Within LDA against the same mixture relaxed again, Be2B6O11 (No. 2) (compare: mixture) is found to have a LDA decomposition energy (compound minus competing-phase mixture) of 10 meV per atom.